Calculated properties

Formula	Symmetry	Theory	Result
rhombohedral Al3PtCo3Fe	R-3m	r2SCAN	energy of formation -0.55 eV/atom
Sc3Mn3Fe10As8	P4mm	r2SCAN	density 6.70 g/cm³; energy above competing phases 104 meV/atom; cohesive energy 4.24 eV/atom; states at Fermi level 0.49 per eV per atom
Fe4BeB	P4/mcc	r2SCAN	density 6.92 g/cm³; energy above competing phases 13 meV/atom; cohesive energy 4.94 eV/atom; states at Fermi level 0.47 per eV per atom
monoclinic WV2O8	Cm	HSE06	calculated band gap 1.87 eV